Simulation summary

C2H6 adsorbed on an amorphous HfO2 surface carrying 6.7 F per nm², 0.84 intact molecules per nm² by rev-vdW-DF2//r2SCAN+rVV10 (remark: not checked against measurements; one small patch, and a learned potential made the glass; the surface is metastable, as it has a lower form) => adsorption energy (negative if bound) -0.37 eV
HfF4(100) surface, reaction Hf(THF)2* + 4 F* → Hf vacancy + HfF4(THF)2(g) at a top Hf atom (originally bonded to 6 F), 1.52 nm² supercell by rev-vdW-DF2//r2SCAN+rVV10 (remark: not checked against measurements) => desorption energy of the etch product 3.25 eV
one F atom on free-standing graphene with a six-atom hole (one ring) whose 6 rim atoms each carry one F by HSE06-D3(BJ) on r2SCAN+rVV10 geometries (remark: r2SCAN+rVV10 missed the one such barrier measured; changing places with one of the sheet's atoms may be far easier; changing places with one of the sheet's atoms is probably far easier; partly strain, at r2SCAN+rVV10's lattice constant) => energy relative to the free atom (at the transition state for passing through) 0.65 eV, energy relative to ½ F2 (at the transition state for passing through) 1.41 eV, energy relative to an adatom on the pristine sheet (at the transition state for passing through) 1.89 eV
Ru substituting for Co at the coincidence interface of Si-terminated CoSi2(111) with N-terminated WC-type TaN(0001), one solute atom per 0.86 nm², matched at 7:12 surface cells, rotated by 10.9°, TaN strained by -2.2% and -2.2% by r²SCAN (remark: not checked against measurements; an idealized interface, with no sites tried inside the TaN; a lower structure may exist; the clean interface may be only metastable; the conductor would break within itself first; the fracture surfaces are metastable) => free-surface segregation energy from a substitutional site in bulk CoSi2 (negative if bound) (solute on the CoSi2 fracture surface) -0.54 eV
SiO2 glass of ordinary density modelled by the bond-switching method, one HCl molecule, at the transition state in the bottleneck of one simulation cell, centered 2.49 Å from the nearest atom of the unperturbed glass, shortest contact H···O 2.55 Å by r2SCAN+rVV10 (remark: the glass is a bond-switching model; the gas only turns or shifts at the saddle; the top is approximate, as no saddle converged) => Bader charge of the molecule 0.02 e, bond length in the molecule 1.279 Å, largest displacement of an atom of the glass 0.31 Å, strain energy of the glass 0.26 eV
a-HfOF2, reaction Hf* + 4 F* + 2 H2(g) → Hf vacancy + HfH2F2(g) + 2 HF(g) at a top Hf atom (originally bonded to 6 F), 1.39 nm² supercell by ωB97M-V//r2SCAN+rVV10 (remark: r2SCAN+rVV10 missed its lab check on which materials etch; one site of one small amorphous model) => overall reaction energy per atom removed 7.25 eV
In-Ga-Zn oxide (amorphous, 1:2:1 metal atomic ratio), O atom (bonded to 1 In and 2 Ga; 3.83 Å from the defect) at an O vacancy (charge 0; the missing O was bonded to 2 Ga and 1 Zn; nearest metals Zn at 1.6 Å, Ga at 1.7 Å, Ga at 2.3 Å, Ga at 2.8 Å and Zn at 3.7 Å) by r²SCAN (remark: not checked against measurements; a learned potential made the glass; with the core hole its sign may differ) => initial-state O 1s binding-energy shift (relative to its element's mean in the defect-free film) -0.23 eV, initial-state O 1s binding-energy shift (relative to the same atom without the defect) 0.12 eV
wurtzite ZnS containing 41.7 at.% cadmium relative to total cations, no applied stress, one SQS realization with cell contents Zn28Cd20S48, uniformly poled (one domain) by HSE06 (remark: not checked against measurements) => piezoelectric constant e33 0.27 C/m², piezoelectric constant e31 -0.17 C/m², piezoelectric constant e15 -0.13 C/m², piezoelectric constant e31,f of a clamped film -0.27 C/m²
tantalum(III) nitride (TaN) (space group P-62m, No. 189), calcium substituting for tantalum (Ca_Ta), energetically preferred site among the inequivalent ones by r²SCAN (remark: not checked against measurements; may not be converged with the cell's size) => solution energy (against bulk Ca and bulk Ta) 0.52 eV
O vacancy close to the o-HfO2(100)/a-Al2O3 heterointerface, 5.9 Å into orthorhombic HfO2 from interface 1, site bonded to 3 Hf by HISS (remark: one site in one model; the same calculation in HSE06 missed its lab check) => effective correlation energy U (charge 0) 1.25 eV, effective correlation energy U (charge -1) -0.15 eV
Si3H8* dissociating to SiH3SiHSiH3* + H* on Ni/Si-terminated NiSi(111) at 0.6 iPr-dad/nm², 1.54 nm² cell, iPr-dad: 1,4-diisopropyl-1,4-diazabutadiene by rev-vdW-DF2 (remark: this method missed its lab check on clean surfaces' barriers; an adsorbed state may be short-lived; getting through the layer probably has a higher barrier; no saddle, as the path falls straight to the products; the top lies below the separated reactants or products) => energy of the proposed path's top above the adsorbed reactant -0.05 eV
elementary step RuF5* → RuF4* + F* on RuSi(110) (CsCl structure, Ru/Si termination) precovered with 14.4 Si nm⁻², supercell area of 0.97 nm² by harmonic transition-state theory on r2SCAN+rVV10//rev-vdW-DF2 (remark: the same calculation in rev-vdW-DF2 missed its lab check on clean surfaces' barriers; no saddle was found on the path; may be too fast, as any rise to the separated fragments isn't counted; further bonds break past the saddle) => log10 of the reaction probability per collision from the gas (300 °C) 0.0